{"compound": "GaCdMn6C2", "space_group": "P4/mmm", "method": "PBE", "net magnetic moment μ [μB per atom]": 1.11}
{"compound": "NiPtCoMn", "space_group": "Pmm2", "system": "+1% biaxial strain parallel to (100)", "method": "LDA", "net magnetic moment μ [μB per atom]": 1.44}
{"compound": "Cd4TiCaSb4", "space_group": "P2/m", "system": "+1.2% strain applied along the [010] axis", "method": "PBE", "net magnetic moment μ [μB per atom]": 0.18}
{"compound": "Pb2Pt2YGd", "space_group": "R3m", "method": "PBEsol", "net magnetic moment μ [μB per atom]": 1.24}